inward phosphorus diffusion at IrSi(011) (Si-terminated), b < a < c setting, 1.3 P/nm², from the most stable surface site to the most stable site within 2.15 Å of the surface by RPBE on rescaled rev-vdW-DF2 geometries (remark: not checked against measurements; a lower route may have been missed; the saddle leads to a state with a displaced host atom) -> overall activation energy (no ZPE) 2.26 eV
α-cristobalite SiO2(101) with 4.9 single silanols per nm², reaction O-SiMe3* + Zr(NMe2)4 → O-Zr(NMe2)3* + SiMe3(NMe2) (inhibitor's displacement; following O-H* + SiMe3(NMe2) → O-SiMe3* + HNMe2; the grafted Si is bonded to one O of the surface), 1.63 nm² cell by HSE06-D3(BJ)//r2SCAN+rVV10 (remark: not checked against measurements; a barrierless path may exist; includes a rearrangement after desorption; the saddle may be that of another motion) -> effective energy barrier including the desorption step (largest climb from any state to any later state) 2.02 eV
sixfold-coordinated site on ScF3(100), ligand transfer F* + AlCl(CH3)2 → CH3* + AlFCl(CH3), which hands CH3 to a top Sc atom (originally bonded to 6 F), cell area 1.62 nm² by ωB97M-V//r2SCAN+rVV10 (remark: r2SCAN+rVV10 missed its lab check on barriers; a higher saddle may lie on the way; a more strongly bound state lies off this path) -> overall activation barrier including product desorption (maximum energy increase from any state to a subsequent one) 3.02 eV
B out-diffusion at the stepped Rh(211) surface, B areal density 1.4 nm⁻², from the energetically preferred site 2.15–4.3 Å below the surface to that in the top 2.15 Å by rev-vdW-DF2 (remark: not checked against measurements) -> overall activation energy (no ZPE) 1.88 eV, ΔE_ZPE (transition state minus initial state) -0.04 eV, preexponential factor A at 300 °C 1e+13 s⁻¹
inward nitrogen diffusion at Al3Ta(110) (Al-terminated), 1.4 × 10¹⁴ N atoms/cm², migration from the most favorable site no deeper than 2.15 Å to the most favorable one 2.15–5 Å deep by rev-vdW-DF2 (remark: not checked against measurements) -> overall activation energy (no ZPE) 1.26 eV, ΔE_ZPE (transition state minus initial state) -0.01 eV, preexponential factor A at 300 °C 4.9e+12 s⁻¹
anatase TiO2(001) surface hydroxylated with 4.7 singly coordinated (terminal) OH per nm², reaction O-H* + O-Ti(OtBu)3* → (O)2Ti(OtBu)2* + tBuOH (later ligand exchange; following O-H* + Ti(OtBu)4 → O-Ti(OtBu)3* + tBuOH; the grafted Ti is bonded to one O and one OH of the surface), surface supercell of 1.28 nm² by HSE06-D3(BJ)//r2SCAN+rVV10 (remark: r2SCAN+rVV10 missed its lab check on barriers; the path ends above the lowest product, and the step's own rise may be far lower) -> effective energy barrier including the desorption step (largest climb from any state to any later state) 1.55 eV
O out-diffusion at the stepped Ru(10-15) surface, oxygen overlayer of 4.9 atoms/nm² (5 per cell), most loosely bound atom migrating from its most stable interstitial site in the top 2.15 Å to its most stable adsorption site, others left adsorbed by BEEF-vdW on rescaled rev-vdW-DF2 geometries (remark: not checked against measurements) -> overall activation energy (no ZPE) 0.06 eV
C in-diffusion at the Si/Ti-terminated C54-TiSi2(131) surface, with a < b < c, C at 1.4 atoms/nm², initial state the most stable surface site, final state the most stable site at most 2.15 Å beneath the surface by r2SCAN+rVV10 on rescaled rev-vdW-DF2 geometries (remark: not checked against measurements; the highest saddle may be that of a move along the surface; the saddle leads to a state with a displaced host atom) -> overall activation energy (no ZPE) 0.66 eV